Computed values

Formula	Symmetry	System	Method	Remark	Result
bare Mo(110) surface	-	Si atom (in SiH2; bonded to 2 H, and to 4 Mo of the surface) of the adsorbed product of the step SiH3* → SiH2* + H* (earlier: SiH4 dissociates at its bond to H), surface coverage 0.89 nm⁻²	r²SCAN ΔSCF on r²SCAN+rVV10 geometries	its lab check passed, but had no case like this; the product may have lower forms	Si 2p3/2 binding energy (referenced to the Fermi level, calibrated to one measured line) 99.11 eV
monoclinic ZrO2	-	calcium on the zirconium site, charge -2, atom: Zr with 7 O at 1.96 to 2.32 Å, 3.9 Å from the defect	DFT (r2SCAN)	-	ground-state Bader charge of Zr 2.63 e; change in Zr Bader charge relative to the perfect crystal -0.03 e
Er-substituted AlN in the rocksalt structure (Er cation-site fraction 50%)	-	zero pressure, one Al24Er24N48 SQS	DFT (r2SCAN)	the same calculation in r2SCAN+rVV10 missed its lab check	total energy relative to the wurtzite structure 233.8 meV per formula unit
the reaction Ru(chd)(CO)3(g) + 3 O3(g) → Ru(s) + C6H6(g) + 3 CO2(g) + H2(g) + 3 O2(g)	-	chd: 1,3-cyclohexadiene	ωB97M(2) with measured sublimation enthalpies	the same calculation in ωB97M-V missed its lab check	enthalpy of reaction at 298 K -12.27 eV
reaction SiBr3I(g) + e⁻ → SiBr3(g) + I⁻(g)	-	-	ωB97M-V//ωB97X-D3(BJ)	not checked against measurements	minimum energy thermochemically required for the reaction at 0 K 0.01 eV
otherwise H-covered Si(001)-2×1	-	reaction Cl* + H* → HCl(g) (recombinative desorption) at the two atoms of one dimer (Si-Cl and C-H), 2.36 nm² cell	RPBE//r²SCAN+rVV10	r2SCAN+rVV10 missed its lab check on barriers; a lower path may exist	activation energy 2.68 eV; energy barrier of the reverse surface reaction, from adsorbed products 0.04 eV; overall kinetic barrier for reaction and desorption (largest cumulative climb between any state and a later one) 2.70 eV
hydroxylated α-Al2O3(0001), with 15.3 bridging OH per nm²	-	ordered monolayer of the silanetriol C11H26O3Si (O-H* + R-Si(OH)3 → O-Si(OH)2R* + H2O, R = undecyl), 5.11 molecules per nm², 1 per cell	optB88-vdW on rev-vdW-DF2 geometries	this kind of calculation missed its lab check; such changes were mostly too negative; the silanes aren't cross-linked	ΔΦ (vacuum level shift, no band bending) 0.95 eV
wurtzite AlN with 16.7% Y on the cation sublattice	-	(0001)-oriented film at -2% biaxial strain, single Al40Y8N48 special quasirandom structure	r²SCAN+rVV10	-	effective CN of Al 4.0; mean bond length around Al 1.891 angstrom; effective CN of Y 4.0; mean bond length around Y 2.188 angstrom; effective CN of N 3.7; mean bond length around N 1.907 angstrom
reaction SbH2I(g) + e⁻ → SbHI(g) + H⁻(g)	-	-	ωB97M-V//ωB97X-D3(BJ)	not checked against measurements	minimum energy thermochemically required for the reaction at 0 K 1.88 eV
P42/nmc-phase Hf0.5Zr0.5O2 with 6.25% Sn cation substitution and uncompensated vacancies on 3.12% of the O sites	-	zero pressure, one Hf15Zr15Sn2O62 SQS	r²SCAN+rVV10	not checked against measurements	mean optical dielectric constant 5.08
beta-Si3N4 (0001) (clean surface)	-	C atom (bonded to 3 H and C) of intact adsorbed EtSH, surface coverage 0.67 nm⁻²	r²SCAN+rVV10	the surface is metastable, as it has a lower form; at best metastable, as a reacted form is lower	C-H bond distance 1.09 angstrom; bond distance R(C–C) 1.51 angstrom; height along the surface normal, measured from the adsorbate-free slab's topmost heavy atom 3.0 angstrom
Sn-substituted GaAs (F-43m, Ga-site dopant fraction 6.25%, dopant concentration 1.4×10²¹ cm⁻³)	-	periodic dopants in the neutral charge state, lattice vectors of the r2SCAN-relaxed undoped host, spin-orbit effects omitted	HSE06 on r²SCAN geometries	not checked against measurements	number of delocalised electrons contributed per dopant 1; calculated undoped host band gap 1.300 eV
Mo monomer on a monolayer of Ru strained pseudomorphically to Ta(110)	-	-	DFT-PBEsol	the same calculation in r2SCAN+rVV10 missed its lab check on metal adatoms; the clean slab's structure differs between functionals; the added element's arrangement is assumed; one such structure, met by chance	adsorption energy from the free atom, once it has entered or rearranged the surface -6.555 eV
amorphous indium gallium zinc oxide with an atomic ratio of In:Ga:Zn = 5:1:3	-	O atom (bonded to 2 In and 2 Zn; to 3 In and 2 Zn without the defect; 3.24 Å from the defect) at an O vacancy (charge +2; the missing O was bonded to 1 In, 1 Ga and 2 Zn; nearest metals Zn at 2.0 Å, Zn at 2.3 Å, In at 2.6 Å, Ga at 2.9 Å and Ga at 3.2 Å)	DFT (r2SCAN)	not checked against measurements; a learned potential made the glass; includes a lasting rearrangement of the glass; without the cell's charged background, about 0.2 eV higher per unit of positive charge; with the core hole its sign may differ	initial-state contribution to the O 1s binding energy shift from the average over O atoms in the defect-free film 0.19 eV; initial-state O 1s core-level binding energy shift relative to the same atom in the defect-free structure -0.13 eV
amorphous In-Ga-Zn oxide (In:Ga:Zn = 2:3:1)	-	O atom (bonded to 2 In and 1 Ga; 2.57 Å from the defect) at an O vacancy holding two H (charge 0; as two H on metals; the missing O was bonded to 1 In and 2 Ga; nearest metals Ga at 1.8 Å, In at 2.1 Å, Ga at 2.5 Å, Zn at 3.3 Å and Ga at 3.4 Å)	LAK on r²SCAN geometries	such values missed their lab check; a learned potential made the glass	C_Q(¹⁷O) 4.65 MHz
SiHOC(CH3)(CHC(CH3)(O))* on Ir(211)	-	-	RPBE//rev-vdW-DF2	the same calculation in rev-vdW-DF2 missed its lab check	E_f (vs. CH4(g), H2O(g), SiH4(g), H2(g)) 3.67 eV
O_N at the 180° domain wall parallel to (10-10) in hexagonal wurtzite AlN	-	+4% in-plane (0001) biaxial strain, zigzag inversion domain wall IDB*, charge +1, wall coverage of one defect per 94 Å²	r²SCAN on r²SCAN+rVV10 geometries	not checked against measurements; uncorrected for its images' field, which can attract the wall	binding energy of the defect to the domain wall, positive for attraction 0.098 eV; defect energy offset between the two domains, magnitude 0.000 eV
Ti(cyclo[CCHCHCHCHCH])(C6H6) adsorbed on Si-terminated C54-TiSi2(111) precovered with 15.4 Si per nm²	-	1.82 nm² cell	rev-vdW-DF2	this method missed its lab check on clean surfaces; the surface itself rearranges; the layer rearranges into a lower form than its reference; the layer is metastable	formation energy, ΔE_form, using solid Ti, CH4 gas and H2 gas as references 10.34 eV
gaseous P(SH)2	-	name: bis(sulfanyl)phosphorus	PBE0-D3(BJ)//ωB97X-D3(BJ)	not checked against measurements	ionization energy without geometry relaxation 7.59 eV; ionization energy (adiabatic) 7.43 eV; electron affinity (vertical) 0.76 eV; EA_adiab 1.62 eV; negative-ion vertical detachment energy 1.99 eV
AlN(0001) with 75% of the top-layer Al atoms terminated by NH2 and 25% by NH3	-	etch step *Al + *NH2 + HF(g) → *Al-F + NH3(g) (HF turning NH2 into NH3), in-plane cell area of 1.00 nm²	r²SCAN+rVV10	the polar slab has an unscreened field	dipole moment change Δμz per cell (z pointing out of the surface, after minus before the step, any volatile product removed) -0.10 e Å
hydroxyl-covered monoclinic HfO2(-111) with OH densities of 2.3 nm⁻² (terminal) and 2.3 nm⁻² (bridging)	-	C atom (in C2H6HfN; bonded to 3 H and N; one of 2 alike) of the adsorbed product of the step O-H* + (O)2Hf(NMe2)2* → (O)3Hf(NMe2)* + HNMe2 (earlier: Hf(NMe2)4 binds at O-H and loses NMe2 as HNMe2, then the grafted group loses NMe2 as HNMe2 to another O-H), surface coverage 0.76 nm⁻²	r²SCAN ΔSCF on r²SCAN+rVV10 geometries	not checked against measurements; the product may have lower forms	C 1s CLS vs. the C site with one N and 3 H as bonded neighbours in gas-phase TDMAHf -0.53 eV; initial-state contribution to the C 1s core-level shift relative to C bonded to 3 H and N in gas-phase Hf(NMe2)4 0.09 eV; C 1s binding-energy shift due to final-state effects, relative to carbon bonded to 3 H and N in gaseous tetrakis(dimethylamido)hafnium -0.62 eV
amorphous form of InGaZnO4	-	O atom (of a hydroxyl; neighbours Zn at 1.96 Å (which has 4 O), Ga at 2.01 Å (4 O); H at 0.980 Å; 0.98 Å from the defect) at interstitial H (charge -1; as a hydroxyl; nearest metals Ga at 2.6 Å, Zn at 2.6 Å, Zn at 2.7 Å, In at 3.0 Å and Ga at 3.2 Å)	r²SCAN ΔSCF	a learned potential made the glass; it may ionize in a larger cell; metals trap two of the electrons, and in HSE06 such forms are almost never as stable as charge +1; includes a lasting rearrangement of the glass; without the cell's charged background, about 0.2 eV higher per unit of positive charge	O 1s core-level shift (CLS) from the mean O binding energy in the pristine film 0.43 eV
zincblende GaAs	F-43m, #216	interstitial hydrogen, charge 0, spin 1/2, about C3v symmetry, nucleus: Ga with 1 H at 1.68 Å and 3 As at 2.43 Å, 3.39 Å from the atom with the most spin	PBEsol on HSE06 geometries	this charge is never the stable one	integrated spin magnetization in the atom's Voronoi volume 0.106 electrons
the aqueous oxidation of the Ge-H bond of GeH3-H by peracetic acid	-	3 further explicit waters, etchant at 1 mol/L, one-step oxidation	ωB97M-V/SMD//B3LYP-D4	this method missed its lab check; B3LYP-D4 and ωB97M-V disagree, so the saddle may be misplaced; probably too high, as this functional overestimates saddles with a long O-O bond; ωB97M-V's barriers for Ge and SiGe are far above those from measured etch rates	ΔG‡ at 25 °C (maximum rise in G from the reactants or any prior minimum) 136.0 kJ mol⁻¹; lg(k/s⁻¹) per bond from Eyring theory at 25 °C and c(etchant) = 1 mol/L -11.0; dilute-limit log k at 25 °C (k = second-order Eyring rate constant per bond in M⁻¹ s⁻¹) -11.0